Simulation summary

ωB97M-V/SMD//B3LYP-D4 predicts that the aqueous-phase reaction of HF2⁻ with SiH(SiH3)2-SiH3 (Si cluster model) that breaks the Si-Si bond (no further explicit waters, etchant at 1 mol/L, direct path with no adduct) (remark: this method missed its lab check; with so few waters the separated reactants lie too high, so the etchant seems too reactive) has a ΔE_elec of the reactant complex vs. separated reactants of -16.8 kJ mol⁻¹, an electronic energy of the first transition state relative to the separated reactants (Si-F forms and Si-Si breaks) of 43.2 kJ/mol, a relative electronic energy of the bond-cleaved intermediate with a new group on the central atom (separated reactants as zero) of 51.5 kJ mol⁻¹, an electronic energy of the second transition state (hydrogen transfer) with respect to the isolated reactants of 53.0 kJ mol⁻¹ and an electronic energy of the post-reaction complex with respect to the separated reactants of -106.0 kJ mol⁻¹.

ωB97M-V/SMD//B3LYP-D4 predicts that the oxidation of the In–P bond in the InP cluster model In(OH)2(H2O)-PH2 by H2O2 in aqueous solution (4 further explicit waters, etchant at 1 mol/L, multistep oxidation) (remark: this method missed its lab check; includes the metal's uptake of water; the metal may hold too few waters) has a ΔE_elec of the reactant complex vs. separated reactants of -89.7 kJ mol⁻¹, an electronic energy of the first intermediate relative to the separated reactants (with the bond whole and no new group other than water on the metal after the oxidant has split) of -405.5 kJ/mol, a second-step (2 H transfers) transition-state electronic energy relative to the reactants at infinite separation of -357.7 kJ mol⁻¹, an electronic energy of the second intermediate relative to the separated reactants (with the bond whole and no new group other than water on the metal after the oxidant has split) of -374.1 kJ/mol, a ΔE(TS3, In–P cleavage) relative to isolated reactants of -368.2 kJ mol⁻¹ and an electronic energy of the post-reaction complex with respect to the separated reactants of -497.6 kJ mol⁻¹.

ωB97M-V/SMD//B3LYP-D4 gives the aqueous cleavage of the Si-O bond of Si(OH)2-O in the ring Si(OH)2O(SiH2O)2 (a cluster model of strained SiO2) by HF with HCl (3 further explicit waters, etchant at 1 mol/L, its parts already together, associative path) (remark: this method missed its lab check) a ΔE_elec of the reactant complex vs. separated reactants of -47.8 kJ mol⁻¹, an electronic energy of TS1 (Si–F bond formation and H transfer) relative to the separated reactants of -1.5 kJ mol⁻¹, a ΔE_elec of the first intermediate (adduct) vs. separated reactants of -42.3 kJ mol⁻¹, a ΔE_elec of INT2 (adduct) vs. separated reactants of -29.3 kJ mol⁻¹, an electronic energy of TS3 (Si–O bond cleavage and H transfer) relative to separated reactants of -23.7 kJ mol⁻¹ and an electronic energy of the post-reaction complex with respect to the separated reactants of -84.0 kJ mol⁻¹.

ωB97M-V/SMD//B3LYP-D4 gives silicon–carbon bond cleavage by the F⁻ ion in water for SiC or SiCO modeled as the cluster SiF3-C(SiH3)3 (3 further explicit waters, etchant at 1 mol/L, associative path) (remark: this method missed its lab check) a ΔE_elec of the reactant complex vs. separated reactants of -20.0 kJ mol⁻¹, a ΔE_elec of the first intermediate (adduct) vs. separated reactants of -89.3 kJ mol⁻¹, a relative electronic energy of TS2 (Si–O bond forming, separated reactants = 0) of -76.9 kJ mol⁻¹, a ΔE_elec of INT2 (adduct) vs. separated reactants of -96.1 kJ mol⁻¹, an INT3 ΔEel vs. isolated reactants (bond broken, new group bound to the centre) of -1.6 kJ mol⁻¹ and an electronic energy of TS4 relative to separated reactants, 3 H transfers of 5.2 kJ mol⁻¹.

ωB97M-V/SMD//B3LYP-D4 gives the aqueous cleavage of the Si-B bond of SiF3-BH3⁻ (a cluster model of boron-doped silicon) by OH⁻ (3 further explicit waters, etchant at 1 mol/L, associative path) (remark: this method missed its lab check; continuum solvation is poor at so high a charge) a ΔE_elec of the reactant complex vs. separated reactants of -19.2 kJ mol⁻¹, a TS1 electronic energy relative to the free reactants (Si-O bond forms) of 3.5 kJ mol⁻¹, a ΔE_elec of the first intermediate (adduct) vs. separated reactants of -52.9 kJ mol⁻¹, an electronic energy of the second transition state (hydrogen transfer) with respect to the isolated reactants of 44.1 kJ mol⁻¹, a ΔE_elec of INT2 (adduct) vs. separated reactants of -55.7 kJ mol⁻¹ and an electronic energy of the hydrogen-transfer transition state (TS3) referenced to the infinitely separated reactants of -47.3 kJ mol⁻¹.

ωB97M-V/SMD//B3LYP-D4 predicts that the aqueous-phase reaction of the OH⁻ anion with the cyclic silicon nitride cluster SiF2NH(SiH2NH)3 that breaks the Si–N bond of SiF2-NH (3 further explicit waters, etchant at 1 mol/L, associative path) (remark: this method missed its lab check) has a ΔE_elec of the reactant complex vs. separated reactants of -49.5 kJ mol⁻¹, a TS1 electronic energy relative to the free reactants (Si-O bond forms) of -27.4 kJ mol⁻¹, a ΔE_elec of the first intermediate (adduct) vs. separated reactants of -48.1 kJ mol⁻¹, a second-step (2 H transfers) transition-state electronic energy relative to the reactants at infinite separation of -46.5 kJ mol⁻¹, a ΔE_elec of INT2 (adduct) vs. separated reactants of -134.0 kJ mol⁻¹ and an electronic energy of the hydrogen-transfer transition state (TS3) referenced to the infinitely separated reactants of -70.0 kJ mol⁻¹.

ωB97M-V/SMD//B3LYP-D4 predicts that aqueous-phase scission by HF of the phosphorus–oxygen bond in PO(OH)2-OSi(OH)3 (a cluster representing phosphorus-doped silica glass) (3 further explicit waters, etchant at 1 mol/L, associative path) (remark: this method missed its lab check) has a ΔE_elec of the reactant complex vs. separated reactants of -71.4 kJ mol⁻¹.

ωB97M-V/SMD//B3LYP-D4 gives Hf–O bond cleavage in the hafnium silicate cluster model Hf(OSiH3)2(OH)–OSiH3 by aqueous H2O2 with the reagent's O–O bond left intact (3 further explicit waters, etchant at 1 mol/L, a path on which the metal first binds the new group) (remark: this method missed its lab check; includes the metal's uptake of water; the metal may hold too few waters; forms with a further bridge, which can be much lower, were left out) a ΔE_elec of the reactant complex vs. separated reactants of -114.2 kJ mol⁻¹, an electronic energy of TS1 (Hf–O bond formation and H transfer) relative to the separated reactants of -69.7 kJ mol⁻¹, an electronic energy ΔE of intermediate 1 (bond unbroken, new ligand other than H₂O on the metal centre) with respect to the free reactants of -130.6 kJ mol⁻¹, a second-step (2 H transfers) transition-state electronic energy relative to the reactants at infinite separation of -87.3 kJ mol⁻¹, an electronic energy change from separated reactants to the second intermediate, in which the metal has gained a ligand other than water and the bond is still intact of -100.9 kJ mol⁻¹ and a ΔE(TS3, Hf–O cleavage) relative to isolated reactants of -65.9 kJ mol⁻¹.

ωB97M-V/SMD//B3LYP-D4 gives the aqueous cleavage of the Si-O bond of Si(OSiH3)2(O⁻)-OSiH3 (a cluster model of SiO2 in an alkali) by HF (3 further explicit waters, etchant at 1 mol/L, associative path) (remark: this method missed its lab check) a ΔE_elec of the reactant complex vs. separated reactants of -90.7 kJ mol⁻¹, a TS1 electronic energy relative to the free reactants (Si-F bond forms) of -78.8 kJ mol⁻¹, an electronic energy of the intermediate (IM, adduct) relative to the separated-reactant asymptote of -97.5 kJ mol⁻¹, a ΔE_elec of the Si–O bond-breaking transition state TS2 vs. separated reactants of -45.1 kJ mol⁻¹ and an electronic energy of the post-reaction complex with respect to the separated reactants of -76.8 kJ mol⁻¹.

ωB97M-V/SMD//B3LYP-D4 gives the aqueous cleavage of the Ti-N bond of Ti(OOH)(OH)2-NHTi(OH)3 (a cluster model of titanium nitride in peroxide) by OH⁻ (3 further explicit waters, etchant at 1 mol/L, hydrolysis) (remark: this method missed its lab check; includes the metal's uptake of water; the metal may hold too few waters; forms with a further bridge, which can be much lower, were left out) a ΔE_elec of the reactant complex vs. separated reactants of -153.7 kJ mol⁻¹.

ωB97M-V/SMD//B3LYP-D4 predicts that the aqueous Ge(OH)-OGeOH + HF reaction (Ge–O cleavage, GeO cluster model) (3 further explicit waters, etchant at 1 mol/L, associative path) (remark: this method missed its lab check) has a ΔE_elec of the reactant complex vs. separated reactants of -29.2 kJ mol⁻¹, a ΔE_elec of the first intermediate (adduct) vs. separated reactants of -93.6 kJ mol⁻¹, a second-step (2 H transfers) transition-state electronic energy relative to the reactants at infinite separation of -59.3 kJ mol⁻¹, a ΔE_elec of INT2 (adduct) vs. separated reactants of -78.0 kJ mol⁻¹, an electronic energy of the hydrogen-transfer transition state (TS3) referenced to the infinitely separated reactants of -70.0 kJ mol⁻¹ and a ΔE(IM3, adduct) relative to separated reactants of -82.0 kJ mol⁻¹.

ωB97M-V/SMD//B3LYP-D4 predicts that the aqueous cleavage of the Sn-O bond of SnF3-OSn(OH)3 (a cluster model of SnO2) by HF with H3O⁺ (3 further explicit waters, etchant at 1 mol/L, its parts already together, a path on which the metal first binds the new group) (remark: this method missed its lab check; includes the metal's uptake of water; the metal may hold too few waters; forms with a further bridge, which can be much lower, were left out) has a ΔE_elec of the reactant complex vs. separated reactants of -261.7 kJ mol⁻¹, an electronic energy of TS1 (Sn–F bond formation and H transfer) relative to the separated reactants of -204.2 kJ mol⁻¹, a relative electronic energy of the intermediate with the bond uncleaved and a new ligand other than water at the metal center (separated reactants = 0) of -295.9 kJ mol⁻¹ and a ΔE_elec of the Sn–O bond-breaking transition state TS2 vs. separated reactants of -226.7 kJ mol⁻¹.

ωB97M-V/SMD//B3LYP-D4 gives the water-induced splitting of the Si–N linkage of Si(OH)3-NHSiH3 (a molecular model of silicon nitride) in aqueous media (2 further explicit waters, in pure water, associative path) (remark: this method missed its lab check) a ΔE_elec of the reactant complex vs. separated reactants of -43.6 kJ mol⁻¹, a ΔEel(separated reactants → TS1, Si–O formation + 2 H transfers) of 38.8 kJ mol⁻¹, an electronic energy of the intermediate (IM, adduct) relative to the separated-reactant asymptote of -44.9 kJ mol⁻¹, a ΔE_elec of the Si–N bond-breaking transition state TS2 vs. separated reactants of -37.4 kJ mol⁻¹ and an electronic energy of the post-reaction complex with respect to the separated reactants of -70.0 kJ mol⁻¹.

ωB97M-V/SMD//B3LYP-D4 gives the aqueous cleavage of the Al-Sb bond of AlCl2(H2O)-SbH2 (a cluster model of AlSb) by H3PO4 (3 further explicit waters, etchant at 1 mol/L, a path on which the metal first binds the new group) (remark: this method missed its lab check; includes the metal's uptake of water; the metal may hold too few waters) a ΔE_elec of the reactant complex vs. separated reactants of -61.4 kJ mol⁻¹, an electronic energy of TS1 (Al–O bond formation and H transfer) relative to the separated reactants of -39.4 kJ mol⁻¹, a relative electronic energy of the intermediate with the bond uncleaved and a new ligand other than water at the metal center (separated reactants = 0) of -86.3 kJ mol⁻¹, an electronic energy of transition state 2, where the aluminum–antimony bond breaks and 2 hydrogen transfers occur, relative to infinitely separated reactants of -50.8 kJ mol⁻¹ and an electronic energy of the post-reaction complex with respect to the separated reactants of -182.5 kJ mol⁻¹.

ωB97M-V/SMD//B3LYP-D4 predicts that the aqueous cleavage of the Si-O bond of the silicon oxynitride cluster model Si(NH2)3-OSiH3 by OH⁻ with N(CH3)4⁺ (3 further explicit waters, etchant at 1 mol/L, its parts already together, associative path) (remark: this method missed its lab check) has a ΔE_elec of the reactant complex vs. separated reactants of -44.6 kJ mol⁻¹, an electronic energy of TS1 (Si–O bond formation and H transfer) relative to the separated reactants of -15.7 kJ mol⁻¹, an electronic energy of the intermediate (IM, adduct) relative to the separated-reactant asymptote of -65.5 kJ mol⁻¹, a ΔE_elec of the Si–O bond-breaking transition state TS2 vs. separated reactants of -41.4 kJ mol⁻¹ and an electronic energy of the post-reaction complex with respect to the separated reactants of -77.6 kJ mol⁻¹.

ωB97M-V/SMD//B3LYP-D4 predicts that OH⁻ attack on Si(SiH3)3–Br (molecular model of silicon after a halogen etch) in water with rupture of the Si–Br bond (4 further explicit waters, etchant at 1 mol/L, direct path with no adduct) (remark: this method missed its lab check) has a ΔE_elec of the reactant complex vs. separated reactants of -29.9 kJ mol⁻¹ and an electronic energy of the post-reaction complex with respect to the separated reactants of -156.1 kJ mol⁻¹.